DFT-r2SCAN run on Nb2Pd4InGa [Pmmm] finished: average volume per atom = 16.0 Å³ per atom
DFT-r2SCAN run on Gd3Pb7 [Cmmm] finished: lowest q = 0 optical phonon frequency ν_opt (minus sign if imaginary) = 26.25 cm⁻¹
PET-OMat-S (machine-learned potential) run on Ru₈Ni [I4/mmm] finished: Voigt–Reuss–Hill shear modulus = 161.0 GPa, Young's modulus E in the Hill approximation = 404.6 GPa, elastic stiffness constant C11 = 519.8 GPa, elastic stiffness constant C12 = 105.4 GPa, elastic stiffness constant C13 = 203.9 GPa, elastic stiffness constant C33 = 423.7 GPa
MS1 run on Ga2Al4AsBi5 [P3m1], +2% biaxial strain in the (11-20) plane finished: E_strained − E_unstrained = 4.996 meV/atom, mean in-plane stress (negative in compression) = 1.778 GPa